Calculated properties

YGa2N3 [No. 164]
functional: r2SCAN
compression modulus: 200 GPa

Nb3Se4 [P63/m], on the lattice of Nb3Te4
functional: PBEsol
compression modulus: 25 GPa

MnSnO4 [No. 65]
functional: PBE
compression modulus: 193 GPa

Na2TaNbO6 [R3]
functional: LDA
compression modulus: 146 GPa